At the DFT (r2SCAN) level, titanium diffusion in bulk face-centered cubic copper (remark: this method missed its lab check) shows an E_m of the substitutional Ti–Cu vacancy pair of 0.74 eV.